DFT results

With DFT-r2SCAN, we obtain for Cd on Al's site in α-Al2O3 (R-3c) (net spin 1 μB at charge 0 and 0 μB at charge -1) (remark: this method missed its lab check) a (0/-) level relative to the valence band maximum of 0.94 eV and a (0/-) level's depth below the conduction band minimum of 6.21 eV.

Calculations on the gas-phase reaction GaH2Me → GaH2 + Me with a collision-limit estimate on r²SCAN-D4//PBE0-D3(BJ) (remark: not checked against measurements) yield a log10(k∞,max/s⁻¹) at 200 °C of -14.5, a log10(k∞,max/s⁻¹) at 300 °C of -8.9 and a log10(k∞,max/s⁻¹) at 400 °C of -4.9.